First-principles data

| Formula | System | Theory | Remark | E_bind (>0 = bound) relative to free NH•, charge 0 before and after [eV] |
|---|---|---|---|---|
| O vacancy with added NH near the a-La2O3/a-SiO2 interface | 1.8 Å into the a-La2O3 from interface 1 | DFT (r2SCAN) | one site in one model; a lower electronic state wasn't relaxed; not checked against measurements | 6.64 |